DFT results

[MACE-MPA-0 (machine-learned potential)] KNa3In2Al2 (P-4m2), under uniaxial strain of +1% in the [110] direction, other dimensions fixed: elastic strain energy = 0.250 meV per atom, applied uniaxial stress (σ > 0 for tension) = 0.309 GPa
[SCAN] In3P2As (P3m1), (0001) in-plane biaxial strain of -0.75%: elastic strain energy = 1.829 meV per atom, average in-plane normal stress (+ tensile, − compressive) = -1.116 GPa